formula	space group	system	method	remark	result
GaAs	F-43m	cleavage on the (111) plane	r2SCAN	this method missed its lab check; may depend on the slab's thickness; leaves out plastic flow and lattice trapping	Griffith mode-I fracture toughness (lowest over the crack front's directions) 0.476 MPa m^0.5; Griffith mode-I fracture toughness (highest over the crack front's directions) 0.479 MPa m^0.5
Mn diffusion along the symmetric tilt grain boundary of hcp Ru with boundary plane (11-21) and tilt axis [1-100]	-	-	PBEsol	the same calculation in r2SCAN missed its lab check	energy of the substitutional Mn above the most stable state of Mn there 0.00 eV; energy of the pair of substitutional Mn and a vacancy on Ru sites above the most stable state of Mn there 2.03 eV